Computed values

We ran r2SCAN on an O atom (bonded to 2 In and 2 Ga; 2.57 Å from the defect) at an O vacancy (charge +2; the missing O was bonded to 4 In; nearest metals In at 2.4 Å, Ga at 2.4 Å, In at 2.6 Å, In at 2.7 Å and In at 2.7 Å) in a-InGaZnO (In:Ga:Zn = 3:1:1) (remark: such values missed their lab check; a learned potential made the glass; the structure isn't a minimum in HSE06) and found that its ¹⁷O C_Q is 2.67 MHz and its quadrupolar asymmetry parameter ηQ is 0.77.

We ran LAK on r²SCAN geometries on an O atom (bonded to 2 In and 1 Zn; 2.87 Å from the defect) at an O vacancy holding one H (charge +1; as H on metal; the missing O was bonded to 2 In and 1 Ga; nearest metals In at 2.0 Å, In at 2.2 Å, Ga at 2.9 Å, Ga at 3.1 Å and Zn at 3.2 Å) in a-InGaZnO4 at a low density of 5.53 g/cm³ (remark: such values missed their lab check; a learned potential made the glass) and found that its ¹⁷O C_Q is 5.33 MHz.

We ran HSE06 on r²SCAN geometries on an O atom (bonded to 2 Ga and 2 Zn; 3.65 Å from the defect) at interstitial H (charge -1; as H on metal; nearest metals Zn at 1.6 Å, Ga at 2.4 Å, Zn at 2.8 Å, Zn at 2.9 Å and Zn at 3.0 Å) in a-InGaZnO (In:Ga:Zn = 1:3:6) (remark: such values missed their lab check; a learned potential made the glass; usually not the lowest form at this charge) and found that its ¹⁷O C_Q is 4.37 MHz.

When an O atom (bonded to 1 In, 1 Ga and 1 Zn at 1.83 to 2.08 Å) in a-InGaZnO (In:Ga:Zn = 1:3:2) (defect-free, melt-quenched sample 4) is calculated with HSE06 on r²SCAN geometries (remark: such values missed their lab check; a learned potential made the glass), the ¹⁷O C_Q is 4.57 MHz.

We ran r²SCAN with semicore states on an O atom (bonded to 2 In and 1 Ga at 1.85 to 2.15 Å) (the lower in coupling of 2 such) in amorphous InGaO_x (In/Ga = 1/1) (defect-free, melt-quenched sample 4) (remark: such values missed their lab check; a learned potential made the glass) and found that its ¹⁷O C_Q is 3.84 MHz.

We ran r2SCAN on an O atom (bonded to 4 In at 2.11 to 2.29 Å) in a-InGaZnO (In:Ga:Zn = 4:2:3) (defect-free, melt-quenched sample 5) (remark: such values missed their lab check; a learned potential made the glass) and found that its ¹⁷O C_Q is -2.17 MHz and its quadrupolar asymmetry parameter ηQ is 0.52.

We ran r2SCAN on an O atom (bonded to 3 In and 1 Ga; 3.79 Å from the defect) at interstitial H (charge -1; as H on metal; nearest metals Zn at 1.9 Å, In at 1.9 Å, In at 2.1 Å, In at 3.2 Å and In at 3.3 Å) in a-InGaZnO (In:Ga:Zn = 2:2:1) (remark: such values missed their lab check; a learned potential made the glass; usually not the lowest form at this charge) and found that its ¹⁷O C_Q is -2.77 MHz and its quadrupolar asymmetry parameter ηQ is 0.46.

We ran LAK on r²SCAN geometries on an O atom (bonded to 1 In and 3 Zn at 1.92 to 2.09 Å) in a-InGaZnO (In:Ga:Zn = 5:1:6) (defect-free, melt-quenched sample 3) (remark: such values missed their lab check; a learned potential made the glass) and found that its ¹⁷O C_Q is -2.10 MHz.